First-principles data

## GaB<sub>2</sub>AlN<sub>3</sub>As [#6]
vdW-DF-cx results
remark: doubtful: it includes the strain energy of another functional's geometry
energy of formation: -0.5 eV/atom

## Ti2Pt2GeSi [P-4m2], +2.4% biaxial strain in the (001) plane
HSE06 results
theoretical smallest direct gap: 1.503 eV

## Ga<sub>4</sub>Al<sub>3</sub>P<sub>3</sub>Sb<sub>4</sub> [#160], +2.25% shear strain between [0001] and [1-100]
PBEsol results
remark: without LO-TO splitting
top optical phonon: 423 cm-1

## Mn<sub>2</sub>GaB<sub>6</sub> [#166]
PET-OMat-S (machine-learned potential) results
lowest optical phonon at the zone centre (negative if imaginary): 86.38 cm⁻¹

## Ca<sub>3</sub>Zn [#221]
PET-OMat-S (machine-learned potential) results
remark: without LO-TO splitting
top optical phonon: 216 cm-1

## CdLa<sub>2</sub>SiO<sub>6</sub> [#148], on the lattice of MgLa2SiO6
LAK results
theoretical smallest direct gap: 5.372 eV

## In<sub>4</sub>AlSb<sub>3</sub>P<sub>2</sub> [#8]
LDA results
energy of formation: -0.1 eV/atom

## Rb<sub>2</sub>NaBeF<sub>6</sub> [#225]
PET-MAD-S 1.6 (machine-learned potential) results
energy of formation: -2.8 eV/atom